DFT results

FePdCu2 (I-4m2), spins parallel / N12 / magnetization M: 0.76 μB per atom
monoclinic CsCr5Se8 (C2/m), at 1.5 GPa / GGA-PBEsol (remark: doubtful: the k-mesh, or the interpolation on it, may be too coarse) / magnetization M: 1.07 μB per atom
CuMoO4-III (P-1), +2% biaxial strain in the (001) plane, other dimensions held / GGA-PBEsol / magnetization M: 0.00 μB per atom
double perovskite Sr2NiWO6 (I4/m), +2% uniaxial strain along [001], other dimensions held / vdW-DF-cx / magnetization M: 0.20 μB per atom